DFT results

ωB97X-D3(BJ) gives gaseous MgBr(NH2) (name: amidobromomagnesium) a ZPVE of 0.683 eV, a lowest harmonic vibrational wavenumber of 114 cm-1 and a highest harmonic frequency of 3672 cm-1.
ωB97X-D3(BJ) gives gaseous CuCl(C2H4)⁻ (doublet, anion of: chloro(ethylene)copper) a ZPVE of 1.375 eV, a lowest harmonic vibrational wavenumber of 71 cm-1 and a highest harmonic frequency of 3223 cm-1.
ωB97X-D3(BJ) predicts that gaseous SiPh(OMe)2 (name: dimethoxo(phenyl)silicon) has a ZPVE of 4.831 eV.
ωB97X-D3(BJ) predicts that gaseous ReOF2⁺ (triplet, cation of: difluorooxorhenium) (remark: a ground state's spin is unsure) has a ZPVE of 0.202 eV.
ωB97X-D3(BJ) predicts that gaseous InH2(OMe)⁺ (doublet, cation of: dihydrido(methoxo)indium) has a ZPVE of 1.388 eV, a lowest harmonic vibrational wavenumber of 66 cm-1 and a highest harmonic frequency of 3155 cm-1.
ωB97X-D3(BJ) predicts that gaseous Si(CH2Ph)Cl3⁺ (doublet, cation of: (benzyl)trichlorosilane) has a ZPVE of 3.401 eV.
ωB97X-D3(BJ) gives gaseous NiCl2(NMe3)⁻ (doublet, anion of: dichloro(trimethylamine)nickel) a ZPVE of 3.406 eV.
ωB97X-D3(BJ) predicts that gaseous TiF4(py)⁻ (doublet, in loosely held pieces, anion of: tetrafluoro(pyridine)titanium) has a ZPVE of 2.657 eV.
ωB97X-D3(BJ) gives gaseous Ir(OMe)2 (name: dimethoxoiridium) (remark: a ground state's spin is unsure) a ZPVE of 2.278 eV.
ωB97X-D3(BJ) gives gaseous MoO2(NMe2)⁺ (singlet, cation of: (dimethylamido)dioxomolybdenum) a ZPVE of 2.441 eV.
ωB97X-D3(BJ) gives gaseous ScS (name: scandium monosulfide) a ZPVE of 0.038 eV and an ω_harm of 618 cm-1.
ωB97X-D3(BJ) predicts that gaseous SiEt(NMe2)3 (name: tris(dimethylamino)(ethyl)silane) has a ZPVE of 8.632 eV.